compound & space group & theory & result \\
\hline
Cr1 K1 Mn1 Te2 & I-4m2, no. 119 & r2SCAN+rVV10 & magnetic moment 0.00 μB/atom \\
Al1 O4 P1 & C2, no. 5 & G0W0@r2SCAN, before the exciton & calculated band gap by G0W0, before the exciton 9.65 eV \\
Ba1 La2 O4 & Cmcm, no. 63 & a learned potential, on a structure that the potential relaxed and DFT didn't & volume by a learned potential, on a structure that it relaxed and DFT didn't 20.29 Å³ per atom; formation energy by a learned potential, on a structure that it relaxed and DFT didn't -3.225 eV per atom; energy above rivals by a learned potential, on a structure that it relaxed and DFT didn't 287 meV per atom \\
BeCO3 & Pma2 & r2SCAN0 & magnetic moment 0.00 μB/atom \\
ThCoSn & P-62m & r2SCAN & magnetic moment 0.00 μB/atom \\
Cr1 H2 O4 Sc1 & Cc, no. 9 & r2SCAN & spin polarisation of a current along its best direction 0.0 %; largest altermagnetic splitting 0.00 eV; mean altermagnetic splitting 0.000 eV; lead of the best altermagnetic order over the best other -4.5 meV per magnetic atom \\
Cl6 Fe1 Li1 Rb2 & P4/mbm, no. 127 & r2SCAN+U+rVV10 & density 3.04 g/cm³; energy above competing phases 27 meV/atom \\
Fe4Cu2Be9Si3 & C2 & HSE06 & calculated band gap 0.00 eV \\
CdClF & P4/nmm & r2SCAN & magnetic moment 0.00 μB/atom \\
Cu1 Os2 Ta5 & R-3m, no. 166 & PBE & formation energy -0.20 eV/atom \\
Cd1 Co3 N1 & Pm-3m, no. 221 & r2SCAN & formation energy 0.07 eV/atom \\
BaCuSb & P63/mmc & r2SCANh & formation energy -0.90 eV/atom \\